Calculated properties

formula, space group, case, functional, small-strain shear modulus [GPa]
cubic zinc(II) selenide, F-43m, fully relaxed (111)[11-2] shear deformation, DFT-r2SCAN, 23.1
cubic equiatomic cobalt-iron, Pm-3m, fully relaxed (110)[1-11] shear deformation, DFT-PBEsol, 72